[DD-r2SCAN] α-Al2O3 (R-3c), Au(Al), spin state with total moment 1 μB for defect charge +1 and 2 μB for defect charge 0 (remark: such values missed their lab check): energy released on relaxing charge state +1 from the equilibrium geometry of charge state 0 to its own = 1.43 eV, Huang–Rhys factor for lattice relaxation after the charge-state change 0 → +1, evaluated in charge state +1 = 23, effective phonon energy ħΩ in charge state +1, along the +1/0 configuration coordinate = 54 meV, energy released on relaxing charge state 0 from the equilibrium geometry of charge state +1 to its own = 1.59 eV, Huang–Rhys factor for lattice relaxation after the charge-state change +1 → 0, evaluated in charge state 0 = 27, effective phonon energy ħΩ in charge state 0, along the +1/0 configuration coordinate = 52 meV